tetragonal Al4As3InN2 in I-4m2, No. 119, constrained to the GaAl4N2As3 lattice by TASK -> mean density of states in a window of roughly ±0.2 eV centred on E_F 0.075 states/eV per atom
FePt2Ni in P4/mmm, -2.25% uniaxial strain along [001], other dimensions held by rev-vdW-DF2 -> mean density of states in a window of roughly ±0.2 eV centred on E_F 0.945 states/eV per atom, mean carrier speed at the Fermi energy 3.084 10⁵ m/s, spin polarisation in the vicinity of the Fermi level -55.83 %, maximum local spin moment 3.060 μ_B, E_strained − E_unstrained 6.771 meV atom⁻¹, stress along the uniaxial loading direction (positive for tension) -7.111 GPa
cubic HfK2O6Ru in Fm-3m, No. 225, constrained to the K2NbRuO6 lattice by r2SCAN (remark: doubtful: a missing or small moment may come from starting with too little spin, or none) -> mean density of states in a window of roughly ±0.2 eV centred on E_F 0.488 states/eV per atom
orthorhombic PdSi by TM -> mean density of states in a window of roughly ±0.2 eV centred on E_F 0.293 states/eV per atom
monoclinic CNbV in P21/m, No. 11 by r²SCAN+SOC -> mean density of states in a window of roughly ±0.2 eV centred on E_F 0.438 states/eV per atom
C11b Ge2Mo, shear strain of +3% between the [001] and [100] directions by r2SCAN -> mean density of states in a window of roughly ±0.2 eV centred on E_F 0.162 states/eV per atom, mean carrier speed at the Fermi energy 4.261 10⁵ m/s, E_strained − E_unstrained 6.884 meV atom⁻¹, shearing stress (τ) 4.825 GPa
orthorhombic Pt2TaZn in Pmm2, No. 25 by HISS+SOC -> mean density of states in a window of roughly ±0.2 eV centred on E_F 0.434 states/eV per atom, mean carrier speed at the Fermi energy 5.464 10⁵ m/s
tetragonal AuCaHg3 in I4mm, No. 107 by r²SCAN+D3(BJ)-ATM -> mean density of states in a window of roughly ±0.2 eV centred on E_F 0.424 states/eV per atom
tetragonal Ge2TaTiV2 in P4mm, No. 99 by HSE06 -> mean density of states in a window of roughly ±0.2 eV centred on E_F 0.274 states/eV per atom
trigonal Hf2Se4Te2Ti in P3m1, No. 156, shear strain of +4.5% between the [11-20] and [0001] directions by SG4 -> mean density of states in a window of roughly ±0.2 eV centred on E_F 0.262 states/eV per atom
cubic CHf3N3Zr in Pm-3m, No. 221 by LDA -> mean density of states in a window of roughly ±0.2 eV centred on E_F 0.281 states/eV per atom
cubic InNiSb in F-43m, No. 216 by WC -> mean density of states in a window of roughly ±0.2 eV centred on E_F 0.375 states/eV per atom, mean carrier speed at the Fermi energy 7.432 10⁵ m/s
tetragonal Ca2NSnZn in P4/mmm, No. 123, constrained to the Ca2MgSnN lattice by r2SCAN -> mean density of states in a window of roughly ±0.2 eV centred on E_F 0.509 states/eV per atom, unscreened plasma energy averaged over polarisation directions 3.801 eV, Drude ħω_p (ab-plane component) 2.769 eV, ω_p ∥ c 5.294 eV, ρ_0λ averaged over transport directions 18.09 10⁻¹⁶ Ω m², ab-plane ρ × λ 25.85 10⁻¹⁶ Ω m²
trigonal C2Si3Sn3 in P3m1, No. 156 by r2SCAN -> mean density of states in a window of roughly ±0.2 eV centred on E_F 0.309 states/eV per atom
Cu3Al5 in Fmm2, on the lattice of Ag3Al5 by BLYP -> mean density of states in a window of roughly ±0.2 eV centred on E_F 0.388 states/eV per atom
W4C2SiGe in P-6m2 by r2SCAN -> mean density of states in a window of roughly ±0.2 eV centred on E_F 0.462 states/eV per atom
hexagonal GeHfPd in P-6m2, No. 187 by PBEsol -> mean density of states in a window of roughly ±0.2 eV centred on E_F 0.369 states/eV per atom, mean carrier speed at the Fermi energy 5.708 10⁵ m/s, shear modulus (VRH average) 72.25 GPa, aggregate Young's modulus Y (VRH) 189.3 GPa, elastic stiffness coefficient c11 292.4 GPa, elastic stiffness coefficient c12 143.6 GPa
tetragonal Cu2Sc3Zr in P4/mmm, No. 123 by AM05 -> mean density of states in a window of roughly ±0.2 eV centred on E_F 0.910 states/eV per atom
tetragonal GeHf2 in I4/mcm, No. 140, +0.5% strain applied along the [110] axis by HSE06 -> mean density of states in a window of roughly ±0.2 eV centred on E_F 0.340 states/eV per atom, E_strained − E_unstrained 0.247 meV atom⁻¹, stress along the uniaxial loading direction (positive for tension) 1.048 GPa
orthorhombic PW by PBEsol -> mean density of states in a window of roughly ±0.2 eV centred on E_F 0.402 states/eV per atom
trigonal S2SnTe2Zr in P3m1, No. 156, +0.75% strain applied along the [11-20] axis by r²SCAN+D3(BJ) -> mean density of states in a window of roughly ±0.2 eV centred on E_F 0.154 states/eV per atom, E_strained − E_unstrained 0.300 meV atom⁻¹, stress along the uniaxial loading direction (positive for tension) 0.528 GPa
orthorhombic Ca2Ni2Ru in Immm, No. 71 by HSE06 -> mean density of states in a window of roughly ±0.2 eV centred on E_F 0.398 states/eV per atom
orthorhombic PtTiW2 in Ama2, No. 40 by HSE06 -> mean density of states in a window of roughly ±0.2 eV centred on E_F 0.660 states/eV per atom
tetragonal AuPt2Zn3 in P4/mmm, No. 123, at p = 4.5 GPa by AM05 -> mean density of states in a window of roughly ±0.2 eV centred on E_F 0.258 states/eV per atom